Calculated properties

CrCo2In (I4/mmm)
functional: DFT-HSE06
total magnetic moment per atom: 1.9 μ_B/atom
experiment: CrCo2In (L2_1, Fm-3m): saturation moment per atom = 0.295 μB (5 K)

O2 Zr1 (#137), +2% biaxial strain in the (100) plane
functional: DD-r2SCANH
calculated direct gap Eg,dir: 6.243 eV
experiment: O2 Zr1 (tetragonal, P42/nmc): smallest direct gap = 5.87 eV (film, nanostructure, 5 nm layers in Al2O3 nanolaminate, Al2O3 absorption subtracted, optical transmission and reflection)

As3 Se2 (#166)
functional: DFT-r2SCAN
remark: doubtful: it relaxed to a cell whose proportions differ from the given one's by over 8%
formation enthalpy: 0.0 eV per atom

As2 Ba1 Ca1 Zn1 (#36)
functional: DFT-r2SCAN
CBM effective mass: 0.31 m_e

Cu1 K1 O1 (#139), +3% biaxial strain in the (001) plane
functional: SevenNet-l3i5 (machine-learned potential)
remark: without LO-TO splitting
highest Γ-point phonon frequency: 547 cm^-1

Cl1 F6 Rb1 (#166), on the lattice of RbBrF6
functional: DFT-r2SCAN
remark: without LO-TO splitting
highest Γ-point phonon frequency: 584 cm^-1

Nb2CSb MAX phase (#194)
functional: DFT-HSE06
lowest optical phonon frequency at Γ (imaginary shown as negative): 92.04 cm^-1

Mg2 Si1 Sn1 Sr1 (#107)
functional: DFT-r2SCAN
remark: without LO-TO splitting
highest Γ-point phonon frequency: 313 cm^-1

Au1 Fe1 P2 Sr2 (#187)
functional: WC
remark: not the ground state
mean density of states in a window of roughly ±0.2 eV centred on EF: 0.781 states/eV per atom
spin polarization around the Fermi energy: -77.45 %
largest single-site spin moment (m_max): 2.239 μB

Sc2HgAl (P4/mmm)
functional: PET-OMAD-S (machine-learned potential)
highest Γ-point phonon frequency of the simulation cell: 289.2 cm^-1

Na3WO3F3 (R3)
functional: DFT-HSE06
volume per atom: 14 Å³/atom

C3 Ir2 N1 Pt2 Sr4 (#69)
functional: PET-OMat-S (machine-learned potential)
volume per atom: 20 Å³/atom

Pt2 Rh1 Sc1 (#123), +1% uniaxial strain along [100]
functional: revTPSS
mean density of states in a window of roughly ±0.2 eV centred on EF: 0.803 states/eV per atom
mean magnitude of the group velocity on the Fermi surface: 4.365 10⁵ m/s
E_strain: 0.932 meV per atom
σ (uniaxial, tension positive): 2.205 GPa

Ge3 Si2 Sr3 Zn1 (#189)
functional: DFT-HSE06
remark: doubtful: it includes the strain energy of another functional's geometry
formation enthalpy: -0.3 eV per atom

Cu1 Mg1 P1 (#129)
functional: DFT-r2SCAN
Debye temperature (elastic): 453.4 K

Ca1 Ni1 Si2 (#194)
functional: AM05
mean density of states in a window of roughly ±0.2 eV centred on EF: 0.317 states/eV per atom